| formula | symmetry | functional | remark | result |
|---|---|---|---|---|
| Ni3Ge2 | Pmma | PBEsol | - | E_form -0.4 eV/atom |
| Ru3IrGa3Si2 | I4mm, No. 107 | r²SCAN | - | average volume per atom 13 Å³/atom |
| Ta2O5 | Pnma, No. 62 | r²SCAN | - | bulk modulus 118 GPa |
| CsDyRu4Ge2As2 | P4/mmm, No. 123 | r²SCAN | 4f levels left out | computed E_gap 0.0 eV |